Calculated properties

When CaCuZn₂ (space group No. 160) is calculated with r2SCAN, the field gradient Vzz (Ca) is -2.42 ×10²¹ V/m², the field gradient's asymmetry (Ca) is 0.00, the quadrupole coupling size (Ca) is 2.39 MHz, the highest NQR line (Ca) is 0.511 MHz, the field gradient Vzz (Cu) is 6.07 ×10²¹ V/m² and the field gradient's asymmetry (Cu) is 0.00. We ran r2SCAN on NbPt6Ag (space group P4/mmm) and found that its absorption of a small sphere in water (400 to 700 nm) is 8.3 μm²/μm³ and its absorption of a small sphere in water (700 to 1350 nm) is 2.9 μm²/μm³. We ran r2SCAN+rVV10 on LiSr2InI6 (space group R3) and found that its theoretical band gap is 3.31 eV. We ran r2SCAN on LaNiAs₂ (space group No. 119) and found that its band centre from the Fermi level (filled shells, As 4s) is -10.92 eV, its electrons per atom (filled shells, As 4p) is 3.6 and its band centre from the Fermi level (filled shells, As 4p) is -3.12 eV. We ran r2SCAN on Pd₁₂Cu₆Sn (space group No. 148) and found that its formation energy is -0.16 eV per atom. When VNiB₃ (space group No. 63) is calculated with r2SCAN with spin–orbit coupling, the orbital moments (spins along b, V) is 0.000 μB, the orbital moments (spins along b, Ni) is 0.003 μB, the orbital moments (spins along a, V) is -0.002 μB and the orbital moments (spins along a, Ni) is 0.006 μB. We ran r2SCAN on Ti₂VPt₅ (space group No. 72) and found that its sizes of spin moments (with spin-orbit coupling, V) is 1.42 μB. When ordered ZrSe₁.₅S₀.₅ (space group No. 31) is calculated with HSE06, the theoretical least direct gap is 1.23 eV, the theoretical band gap with spin-orbit coupling is 1.05 eV and the theoretical least direct gap with spin-orbit coupling is 1.11 eV. We ran r2SCAN+rVV10 on Tl₂PuTe₃ (space group No. 12) and found that its formation energy is -0.75 eV per atom. We ran r2SCAN on Ca3YPd4 (space group P4/mmm) and found that its field gradient Vzz (Y) is 1.34 ×10²¹ V/m² and its field gradient's asymmetry (Y) is 0.00. When Y2Ni3PtGa2 (space group P3m1) is calculated with r2SCAN, the interband ε2 (3 eV) is 8.6 and the interband ε2 (5 eV) is 7.0. When PdV₂O₆ (space group No. 12) is calculated with r2SCAN, the mean Bader basin volume (Pd) is 13.5 Å³, the mean Bader basin volume (V) is 6.7 Å³ and the mean Bader basin volume (O) is 12.2 Å³.